DFT results

Within r2SCAN+rVV10, the band of the O-H stretch of weakly hydrogen-bonded OH bonded to Si (the lower in wavenumber of 2 such; 2 modes per cell) at the reacting site before the step O-SiMe3* + Sn(NMe2)4 → O-Sn(NMe2)3* + SiMe3(NMe2) (earlier: SiMe3(NMe2) binds at O-H and loses NMe2 as HNMe2) on α-cristobalite SiO2(101) with a single-silanol density of 4.9 nm⁻² (slab model with a cell area of 1.6 nm²) is found to have a mean length of the stretching bonds of 0.968 Å, a Cartesian force constant between the bond's two atoms (along the bond) of 47.1 eV/Å² and a hydrogen-bond length from H to O of 2.32 Å.